First-principles data

Compound & Case & Functional & Remark & Adsorption energy before reaction (negative if bound) [eV] & Reaction energy (from the separated reactants to the separated products) [eV] & Reaction energy (from the separated reactants to the adsorbed products, before desorption) [eV] & Desorption energy of the gaseous product [eV] \\
\hline
H-covered Si(001)-2×1, strained by +3.0% in its plane & reaction GeH4(g) + H* → GeH3* + H2(g) (exchange with a surface group; the two bonds swap partners) at a surface Si atom, 2.51 nm² slab cell & rev-vdW-DF2//r²SCAN+rVV10 & not checked against measurements & -0.22 & -0.31 & -0.33 & 0.02 \\